- Dy6MoO12 (P21/c): HSE06 (remark: 4f levels left out) computed direct band gap 3.41 eV
- AlMg$_{2}$Ca$_{2}$ON$_{3}$ (P3m1), temperature: 300, grain: 20: Boltzmann equation in PET-MAD, on a structure that the potential relaxed and DFT didn't average lattice thermal conductivity at 300 K for a grain size of 20 nm (BTE, machine-learning potential) 5.87 W/(m K)
- Rb$_{2}$Fr$_{2}$Se (R-3m): HSE06, intrinsic part, bands filled at 300 K spin Hall conductivity σ$_{SH}$ from the HSE06 hybrid functional 26 ħ/e S/cm, HSE06 spin Hall conductivity with spin polarization parallel to the spin current 7 ħ/e S/cm
- Ni$_{3}$Si$_{2}$ (Cmcm): r2SCAN formation energy from the elements -0.43 eV atom⁻¹; vs measured: Ni3Si2 (orthorhombic, Cmc21): formation enthalpy -224 kJ/mol (298 K)
- Be$_{3}$IrMn$_{2}$ (P6$_{3}$/mmc): Meep, on r²SCAN dense-line contrast of the mask 93.1 %, reticle-induced offset in best focus between two pitches 12.6 nm
- FeAgGe$_{2}$O$_{6}$ (C2/c): r²SCAN+U formation energy from the elements -1.59 eV atom⁻¹
- V$_{3}$Mn$_{2}$Pb$_{2}$NaO$_{12}$ (I4$_{1}$/acd): r²SCAN+U atomic volume 13.3 Å³/atom
- OsUTe (F-43m): r²SCAN+rVV10 bulk modulus B$_{0}$ 139 GPa
- Sc$_{3}$PbTe$_{6}$ (R-3): r2SCAN volumetric mass density 5.39 g/cc, atomisation energy per atom 3.97 eV atom⁻¹, total density of states (TDOS) at E$_{F}$ 0.25 per eV per atom
- BeMgS$_{2}$ (Pca2$_{1}$): r2SCAN modulus of rigidity 36 GPa, Young's modulus 93 GPa
- wurtzite-derived orthorhombic zinc tin nitride (Pna2$_{1}$), temperature: 300: r2SCAN c-axis phonon thermal conductivity κ$_{ph}$ at T = 300 K (Boltzmann transport equation, r²SCAN meta-GGA) 47.21 W/(m K)
- Bi$_{2}$PTe$_{3}$I$_{2}$Br(10-1) surface (Cm): r²SCAN+rVV10 γ$_{surf}$ 0.39 J/m2